Simulation summary

formula; space group; method; shear modulus [GPa]; Young's modulus [GPa]; experimental value
BeGeLi2S4; I-42m; r2SCAN; 27; 70; -
AsCrFe; P-62m; r2SCAN; 55; 134; -
BiNi2O6Sc; R3; r2SCAN; 76; 199; -
Tl8S3I2; C2/m; r2SCAN+rVV10; 5; 13; -
Al4NiZn; I41/amd; r2SCAN; 57; 144; -
GdNi2Ga; Pnma; r2SCAN; 36; 98; -
Ta3W2; I4/mmm; r2SCAN; 64; 177; Ta0.6W0.4 (alloy, Im-3m): Young's modulus 290 GPa (polycrystal, powder metallurgy, read from smoothed curve)
O4TiV2; C2/m; r2SCAN+U; 86; 219; -
Bi3IrO7; Cmcm; r2SCAN; 66; 173; -
half-Heusler AuScSn; -; r2SCAN; 51; 131; -
CuPm; Cmcm; r2SCAN; 13.8; 39; -
CsCa(N3)3·H2O; P-1; r2SCAN; 9; 23; -
Mn5(TeO3)4Cl2; P21/c; r2SCAN+U+rVV10; 23; 58; -
calcite-type vanadium borate; -; r2SCAN+U; 96; 250; -
AgGaTeS; Cc; r2SCAN+rVV10; 18; 49; -
Fe3Mn5; Cmmm; r2SCAN; 66; 168; -
Rb2S3Si; C2/m; r2SCAN+rVV10; 9; 24; -
B2ReTi2; P4/mbm; PBEsol; 203.7; 488; -
Co5Fe2; C2/m; r2SCAN; 113; 285; -
IrO5Sr2; Pna21; r2SCAN+rVV10; 54; 138; -
CuNb2S4; P3m1; r2SCAN+rVV10; 35; 91; -
Na2PRb; Fm-3m; r2SCAN+rVV10; 14; 35; -
Cu(CO3)(OH); P63/m; r2SCAN+rVV10; 15; 36; -
CaI4Li2; C2/m; r2SCAN; 6; 16; -